{"compound": "Ta2AlC/CdTe(110)", "method": "r²SCAN", "areal energy density of the interface [J/m2]": 0.73}
{"compound": "ZrC on Ge(001)", "method": "r²SCAN", "areal energy density of the interface [J/m2]": 0.56}
{"compound": "Yb3Ge5/ZnO(000-1)", "method": "r²SCAN", "areal energy density of the interface [J/m2]": -2.64}
{"compound": "HfC/GaN(10-10)", "method": "r²SCAN", "areal energy density of the interface [J/m2]": 1.49}
{"compound": "Y3Si5/Si(111), with interfacial Hf", "method": "r²SCAN", "areal energy density of the interface [J/m2]": -0.07}
{"compound": "Pt2Te3/6H-SiC(0001)", "method": "r²SCAN", "areal energy density of the interface [J/m2]": 0.72}
{"compound": "ScP/Ge(111)", "method": "r²SCAN", "areal energy density of the interface [J/m2]": 0.26}
{"compound": "ErS/GaN(000-1)", "method": "r²SCAN", "areal energy density of the interface [J/m2]": 0.61}
{"compound": "TaPt3 on AlN(0001)", "method": "r²SCAN", "areal energy density of the interface [J/m2]": 2.25}
{"compound": "Pd2Si/CdSe(10-10)", "method": "r²SCAN", "areal energy density of the interface [J/m2]": 1.00}
{"compound": "VB on InP(001)", "method": "r²SCAN", "areal energy density of the interface [J/m2]": 1.50}
{"compound": "Cu2As/GaN(10-10)", "method": "r²SCAN", "areal energy density of the interface [J/m2]": 1.37}
{"compound": "LaPd3/Ga2AsP(001)", "method": "r²SCAN", "areal energy density of the interface [J/m2]": 0.10}
{"compound": "In/ZnS(110)", "method": "r²SCAN", "areal energy density of the interface [J/m2]": -0.05}
{"compound": "TiAl2/CdZnTe2(001)", "method": "r²SCAN", "areal energy density of the interface [J/m2]": 1.00}
{"compound": "Ru/CdS(000-1)", "method": "r²SCAN", "areal energy density of the interface [J/m2]": 1.11}
{"compound": "HfSi/Si(111), with interfacial Y", "method": "r²SCAN", "areal energy density of the interface [J/m2]": 0.40}
{"compound": "TaB2/Ge(110)", "method": "r²SCAN", "areal energy density of the interface [J/m2]": 1.41}
{"compound": "ScB12 on AlN(0001)", "method": "r²SCAN", "areal energy density of the interface [J/m2]": 1.60}
{"compound": "Cu3Se2/Si(001)", "method": "r²SCAN", "areal energy density of the interface [J/m2]": 0.42}
{"compound": "LaSi/AlSb(110)", "method": "r²SCAN", "areal energy density of the interface [J/m2]": -0.13}
{"compound": "Pt2Si/Ge(110)", "method": "r²SCAN", "areal energy density of the interface [J/m2]": 0.67}
{"compound": "Ni4B3/Si(001)", "method": "r²SCAN", "areal energy density of the interface [J/m2]": 0.61}
{"compound": "V3Pd/GaN(000-1)", "method": "r²SCAN", "areal energy density of the interface [J/m2]": 0.02}